Simulation summary

Q: What does PBEsol give for TiNiPd$_{2}$ (P4/mmm) (at 9 GPa)?
A: The cell volume per atom is 12.9 Å³ per atom.

Q: What does r2SCAN give for Ta$_{2}$Nb$_{2}$C$_{3}$ (R3m) (remark: doubtful)?
A: The phonon-limited basal-plane resistivity at 300 K is 71.09 micro-ohm cm, the c-axis electron-phonon resistivity at 300 K is 92.62 micro-ohm cm, the λ$_{ep}$ is 0.416 and the electronic mean free path ℓ at 300 K is 5.782 nm.

Q: What does LDA give for Al4PAs3 (Amm2)?
A: The formation energy per atom is -0.53 eV per atom.

Task: estimate the HSE06 result for Ga$_{4}$P$_{2}$AsSb (P3m1).
Answer: calculated VBM–CBM gap 0.33 eV

Task: estimate the PBEsol result for MgYPdAg (F$\bar{4}$3m).
Answer: formation energy per atom -0.53 eV per atom

Q: What does PBEsol give for YHf2NbO8 (I-4) (remark: without LO-TO splitting)?
A: The maximum zone-center phonon frequency (no LO-TO splitting) is 774 cm-1.

Q: What does PBEsol give for Sr$_{2}$Na$_{2}$AsPO$_{8}$ (Amm2)?
A: The conduction-band effective mass is 0.49 m_0.

Task: estimate the r2SCAN+SOC result for Y$_{2}$IrAuC (P4/mmm).
Answer: D(E) averaged from about 0.2 eV below to about 0.2 eV above E$_{F}$ 0.278 states/eV per atom

Task: estimate the LDA result for Sn$_{4}$GeSi$_{3}$ (Cm).
Answer: formation energy per atom 0.12 eV per atom

Q: What does HSE06 give for Na$_{5}$AuO$_{2}$Te (P4/mmm)?
A: The calculated minimum direct band gap is 2.509 eV.

Task: estimate the r2SCAN result for Sr$_{2}$LuBiO$_{6}$ (C2/m).
Answer: unit-cell edge length a 10.18 Å, b 5.908 Å, lattice parameter c 5.932 Å, density 7.470 g/cm³, mean nearest-neighbor separation 2.187 Å and ∠(a, c) of the conventional cell 125.3 deg

Q: What does PBEsol give for WMo$_{4}$C$_{5}$ (P$\bar{6}$m2)?
A: The cell volume per atom is 10.2 Å³ per atom.